* interstitial fluorine just below the aluminum-terminated (110) surface of Al3Ti, least tightly bound of 4 adsorbed F per cell (5.7 per nm²), incorporated at its most favorable site 2.15 to 5 Å into the slab, with the others kept on the surface: RPBE on rescaled rev-vdW-DF2 geometries (remark: the same calculation in rev-vdW-DF2 missed its lab check on pure metals) energy referenced to fluorine adsorbed on the surface 2.50 eV
* interstitial fluorine just below the silicon-terminated (110) surface of Mo3Si, least tightly bound of 3 adsorbed F per cell (4.4 per nm²), incorporated at its most favorable site 2.15 to 4.3 Å into the slab, with the others kept on the surface: rev-vdW-DF2 (remark: this method missed its lab check on pure metals) energy referenced to fluorine adsorbed on the surface 5.22 eV
* subsurface F_i beneath Si/Ti-terminated Ti5Si3(0001), 5 F adatoms per cell (10.4 nm⁻²), the most weakly bound one moved to its preferred subsurface site no deeper than 2.15 Å while the rest remain adsorbed: RPBE on rescaled rev-vdW-DF2 geometries (remark: the same calculation in rev-vdW-DF2 missed its lab check on pure metals; reference state: metastable, as a structure with one of the layer's atoms under the surface lies lower) energy referenced to fluorine adsorbed on the surface -1.08 eV
* F at a subsurface interstitial site of the Ni-terminated δ-phase Ni2Si(100) surface, b shortest, c longest (b < a < c), F layer of 5.7 nm⁻², 3 per cell, least tightly bound atom in the most stable site at depth ≤ 2.15 Å, with the others still on the surface: r²SCAN+rVV10 on rescaled rev-vdW-DF2 geometries (remark: the same calculation in rev-vdW-DF2 missed its lab check on pure metals) energy referenced to fluorine adsorbed on the surface 3.06 eV